Simulation summary

Monte Carlo on r2SCAN's valleys predicts that Cd2Si3Se6S2 (P2) (bands: r2scan, direction: fastest, kelvin: 300, field: 100, length: 50) has an electron vd,max of 1.04 10⁷ cm/s, an electric field to reach 90% of the maximum electron drift velocity of 100 kV/cm, an electron peak-velocity field of 160 kV/cm, an electron velocity roll-off from the peak field Ep to 2E_p of 21 %, a v_drift (electrons, F = 100 kV/cm) of 0.94 10⁷ cm/s and an electron ⟨E⟩ at 100 kV/cm of 0.100 eV.

r2SCAN+U gives Mg4NiO5 (I4/mmm) a highest magnetic moment on any atom of 1.68 Bohr magnetons, a magnetic polarization J of 0.00 T and a magnetic energy difference ΔE = E_other − EFM (lowest-energy other order) of -87 meV per magnetic atom.

r²SCAN predicts that MgTeO4 (Cmmm) has a formation energy of -1.75 eV/atom.

GGA-PBEsol gives NbVTcRu (F-43m) a calculated band gap of 0.00 eV.

r2SCAN+U gives 3R-CuAlO2 (temperature: 300) a relative weight of four-phonon processes in the scattering of heat-conducting phonons at 300 K (r2SCAN+U Boltzmann transport) of 10.0 %, a phonon mean free path at 50% cumulative lattice thermal conductivity at 300 K (BTE, r2SCAN+U) of 71.6 nm and a r2SCAN+U isotope effect P = κ_pure/κ_nat − 1 on the lattice thermal conductivity at 300 K of 1.5 %.

strained cells' stresses (r2SCAN) gives Cs4HgGa12Sb6P4 (I-43m) (temperature: 900, bands: hse06, carriers: electrons, doping: 19) a P-wave modulus M as provided to AMSET of 107 GPa.

BEEF-vdW gives DyCu2In (Fm-3m) (compare: mixture) an energy of formation ΔEf at the BEEF-vdW level of -0.343 eV/atom, a BEEF-vdW ensemble spread in E_form of 0.034 eV/atom, a spread in the energy relative to the mixture of competing phases of 27 meV/atom and a fraction of the ensemble in which it is lower in energy than the mixture of competing phases of 48 %.

r²SCAN gives an Ir3Ge(112) slab (I4/mcm) a specific surface energy of 2.44 J/m².

r2SCAN+rVV10 gives CsBiSb (C2/m) a formation energy of -0.39 eV/atom.

r²SCAN gives a BaPdO3(21-30) slab (P63cm) a specific surface energy of 0.72 J/m².

r2SCAN+rVV10 predicts that MgCdSb4 (C2221) has a formation energy of -0.07 eV/atom.

a photodiode's simulation (drift-diffusion, with HSE06's gap and AMSET on r2SCAN's bands) gives Li2CuSb (F-43m) (wavelength: 650, thickness: 1000, diameter: 30, bias: 2, gap: HSE06, bands: semilocal) a photodiode 3 dB bandwidth of 17.13 GHz, a QE at 650 nm of 100 %, a bandwidth-efficiency product of 17.13 GHz and a saturation photocurrent density of 2161.9 A/cm².

r²SCAN predicts that LiFeSi2 (Fm-3m) has a volume per atom of 10.7 Å^3/atom.

a fit to the RPA's screening (on r2SCAN's bands) gives ZnGa2GeN4 (P-42m) a range-separation parameter of 1.43 Å⁻¹.

r²SCAN predicts that TiBe2C2 (P-3m1) has a formation energy of -0.55 eV/atom.

the bands' velocities (r2SCAN, with PBEsol's spin-orbit correction) predicts that Sc4AsTe3 (Cmmm) has a plasma frequency (r2SCAN, with any SOC correction) of 2.94 eV.